Simulation summary

Q: What does DFT-r2SCAN give for Ge1 Li2 Ra1 Se4 (I-42m) (-0.8% biaxial strain in the (001) plane)?
A: The energy relative to the unstrained cell is 0.703 meV/atom and the mean in-plane stress, positive in tension is -0.525 GPa.

Q: What does CHGNet 0.3.0 (machine-learned potential) give for CaF2-type CoSi2 (-3% uniaxial strain along [111], other dimensions held)?
A: The energy relative to the unstrained cell is 7.989 meV/atom and the uniaxial stress, positive in tension is -7.332 GPa.

Q: What does MEAM (force field) give for dhcp Pd (-1.6% uniaxial strain along [11-20])?
A: The energy relative to the unstrained cell is 2.035 meV/atom and the uniaxial stress, positive in tension is -2.884 GPa.

Task: estimate the revTPSS result for Ag3 Au1 Se1 Te1 (R3) (-1.6% biaxial strain in the (0001) plane).
Answer: energy relative to the unstrained cell 3.525 meV/atom and mean in-plane stress, positive in tension -1.499 GPa

Task: estimate the GFN1-xTB (tight binding) result for Al2 B1 Ga1 P4 (P3m1) (+1.5% biaxial strain in the (0001) plane).
Answer: energy relative to the unstrained cell 4.731 meV/atom and mean in-plane stress, positive in tension 2.539 GPa

Q: What does PET-OMat-S (machine-learned potential) give for chalcopyrite ZnSnP2 (I-42d) (+1.6% uniaxial strain along [001], other dimensions held)?
A: The energy relative to the unstrained cell is 1.901 meV/atom and the uniaxial stress, positive in tension is 1.597 GPa.

Q: What does PET-MAD-S 1.6 (machine-learned potential) give for RuAl2 (Fddd) (-3% biaxial strain in the (001) plane, other dimensions held)?
A: The energy relative to the unstrained cell is 31.62 meV/atom and the mean in-plane stress, positive in tension is -13.30 GPa.

Q: What does vdW-DF-C09 give for Ca4 Se5 Sr2 Te1 (C2) (+1.12% shear strain between [100] and [010])?
A: The energy relative to the unstrained cell is 0.356 meV/atom and the shear stress is 0.362 GPa.